[RPBE//r2SCAN+rVV10] periodic bulk crystal of ZrF4 in C2/c, etch reaction ZrF4(s) + 3 Hdmae(g) → ZrF(dmae)3(g) + 3 HF(g) (dmae = 2-dimethylaminoethoxide) (remark: only r2SCAN+rVV10 has a lab check's verdict): overall energy of reaction per atom etched = 2.17 eV
[ωB97M-V//r2SCAN+rVV10] F-terminated m-ZrO2(-111) (18.0 F nm⁻²), reaction Zr* + 4 F* + CH3SH(g) → Zr vacancy + ZrF3(SCH3)(g) + HF(g) at a top Zr atom (originally bonded to 6 F; already out on the surface, 6.4 Å from its lattice site), in a rebuilt form of the surface, 1.33 nm² cell (remark: r2SCAN+rVV10 missed its lab check on which materials etch; the surface has many rebuilt forms, and lower ones may exist; the surface is metastable, as it has a lower form): overall energy of reaction per atom etched = 3.52 eV
[HSE06-D3(BJ)//r2SCAN+rVV10] fivefold site of GaF3(01-12), reaction Ga* + 3 F* + 3 H2(g) → Ga vacancy + GaH3(g) + 3 HF(g) at a top Ga atom (originally bonded to 5 F), 2.01 nm² cell (remark: r2SCAN+rVV10 missed its lab check on which materials etch): overall energy of reaction per atom etched = 5.75 eV
[HSE06-D3(BJ)//r2SCAN+rVV10] α-AlF3(01-12) plus one AlF3 unit, reaction Al* + 3 F* + CH3CN(g) → AlF3(CH3CN)(g) at the added Al atom (originally bonded to 5 F), 1.92 nm² cell (remark: not checked against measurements): overall energy of reaction per atom etched = 1.76 eV
[RPBE//r2SCAN+rVV10] periodic bulk crystal of ZnF2 in P42/mnm, etch reaction ZnF2(s) + CH3COOH(g) → ZnF(CH3COO)(g) + HF(g) (remark: only r2SCAN+rVV10 has a lab check's verdict): overall energy of reaction per atom etched = 1.22 eV
[RPBE//r2SCAN+rVV10] periodic bulk crystal of SrF2 in Fm-3m, etch reaction SrF2(s) + CO(g) → SrF2(CO)(g) (remark: only r2SCAN+rVV10 has a lab check's verdict): overall energy of reaction per atom etched = 3.09 eV
[r2SCAN+rVV10] periodic bulk crystal of ScF3 in Pm-3m, etch reaction ScF3(s) + 3 iPrOH(g) → Sc(OiPr)3(g) + 3 HF(g): overall energy of reaction per atom etched = 5.37 eV
[HSE06-D3(BJ)//r2SCAN+rVV10] bulk LaCl3 in P63/m, etch reaction LaCl3(s) + H2(g) → LaHCl2(g) + HCl(g) (remark: only r2SCAN+rVV10 has a lab check's verdict): overall energy of reaction per atom etched = 6.03 eV
[ωB97M-V//r2SCAN+rVV10] bulk InF3 in R-3c, etch reaction InF3(s) + NMe3(g) → InF3(NMe3)(g) (remark: only r2SCAN+rVV10 has a lab check's verdict): overall energy of reaction per atom etched = 1.74 eV
[HSE06-D3(BJ)//r2SCAN+rVV10] fluorinated α-Al2O3(0001), with 10.2 F per nm², reaction Al* + 3 F* + 2 N2H4(g) → Al vacancy + AlF3(N2H4)2(g) at a top Al atom (originally bonded to 3 F and 3 O), in a rebuilt form of the surface, 1.37 nm² cell (remark: not checked against measurements; the surface has many rebuilt forms, and lower ones may exist): overall energy of reaction per atom etched = 1.75 eV
[r2SCAN+rVV10] fluorinated anatase TiO2(101), with 10.3 F per nm², reaction Ti* + 4 F* + 4 SiH4(g) → Ti vacancy + TiH4(g) + 4 SiH3F(g) at a top Ti atom (originally bonded to 4 O and 2 F), 1.16 nm² cell (remark: this method missed its lab check on which materials etch): overall energy of reaction per atom etched = 8.32 eV
[r2SCAN+rVV10] periodic bulk crystal of SnF4 in I4/mmm, etch reaction SnF4(s) + CH3CN(g) → SnF4(CH3CN)(g): overall energy of reaction per atom etched = 1.26 eV
[HSE06-D3(BJ)//r2SCAN+rVV10] (-111) HfF4, reaction Hf* + 4 F* + 4 CH4(g) → Hf vacancy + Hf(CH3)4(g) + 4 HF(g) at a top Hf atom (originally bonded to 6 F), 1.78 nm² cell (remark: r2SCAN+rVV10 missed its lab check on which materials etch): overall energy of reaction per atom etched = 12.14 eV